Simulation summary

| crystal | symmetry | system | functional | formation enthalpy [eV per atom] | expt. |
|---|---|---|---|---|---|
| LiNb2O4 | Pnnm | - | r2SCAN | -2.58 | - |
| TmTaC2 | R-3m | - | r2SCAN | -0.74 | - |
| pyrochlore Bi2Pt2O7 | - | - | r2SCAN | -0.98 | - |
| ZnSc2S4 thiospinel | - | - | r2SCAN+rVV10 | -1.86 | - |
| ZnInGeAs3 | C2221 | - | r2SCAN | -0.26 | - |
| La36NbW5O72 | P-1 | - | r2SCAN | -3.50 | - |
| tetragonal intermetallic Nd5Ga3 | I4/mcm, tetragonal | - | r2SCAN | -0.53 | - |
| Mg2HfIn3 | Cmmm | - | r2SCAN | -0.19 | - |
| SrPdCu | Imma | - | r2SCAN | -0.36 | - |
| NiSi2P3 | Imm2 | - | r2SCAN | -0.32 | - |
| triclinic Ag16Hg7PdGe8S32 | P1, triclinic | - | r2SCAN | -0.29 | - |
| HfZr5N5 | C2/m | - | OFR2 | -1.79 | - |
| trigonal YZr2N3 (yttrium zirconium nitride) | P-3m1, trigonal | - | r2SCAN | -1.96 | - |
| cubic Al8SbAs7 | F-43m, cubic | - | HSE06 | -0.56 | - |
| monoclinic Ti5Ge4 (titanium germanide) | P21/c, monoclinic | ISPIN = 1 | r2SCAN | -0.73 | - |
| β-As2Te3 | R-3m | - | optB86b-vdW | -0.01 | As2Te3 (C2/m): formation enthalpy = -9 kcal/mol (298 K) |